Simulation summary

Compound	System	Theory	Remark	Lowest stable charge [e]
monoclinic ZrO2	Y substitutional on Zr complexed with an Al substitutional on Zr	hybrid DFT (HSE06)	shallow levels aren't counted	-2